DFT results

At the r²SCAN level, the (11-2) surface of Na3Li3Lu4O9 [Cm] shows an E_surf of 0.78 J/m².

According to r²SCAN, Os₃RuSi₄(100) surface [Im3̄m] has an E_surf of 1.98 J/m².

At the r²SCAN level, iron tungstate(111) surface [P2/c] shows an E_surf of 0.62 J/m².

At the r²SCAN level, the (01-13) surface of Sc2PdB3C3Bi [P3] shows an E_surf of 1.51 J/m².

At the r²SCAN level, V₂CH(0001) surface [P3̄m1] shows an E_surf of 2.06 J/m².

At the r²SCAN level, Al₃CuSb₂Te₂(001) surface [P4̄m2] (remark: may be polar) shows an E_surf of 0.99 J/m².

According to r2SCAN+rVV10, the (133) surface of KVCl6 [C2/c] has an E_surf of 0.19 J/m².

According to r2SCAN+rVV10, the (114) surface of Sr4PdH3O3 [I4mm] has an E_surf of 0.85 J/m².